{"compound": "thermal ALD of NiSi2 on Si-terminated NiSi2(111) from Ni(dmap)2, then SiH2I2", "system": "doses: 10 Pa for 2 s then 100 Pa for 10 s, with 5 s purges, dmap: 1-dimethylamino-2-propoxide", "method": "a mean-field microkinetic model on r2SCAN+rVV10//rev-vdW-DF2 (worse than guessing on published processes)", "remark": "this model missed its lab check; growth from the precursor alone may be false; the model has no sink for the precursor's carbon, so any that stays limits growth; saturation is unsure, as dense layers rebuild the surface; no growth of NiSi2, with solid SiO2 favoured; that may be false, as this functional puts deposition too far uphill", "net Ni growth per cycle at 100 °C [atoms/nm²]": 0.00, "net Si growth per cycle at 100 °C [atoms/nm²]": 0.00, "net Ni growth per cycle at 400 °C [atoms/nm²]": 0.00, "net Si growth per cycle at 400 °C [atoms/nm²]": 0.00}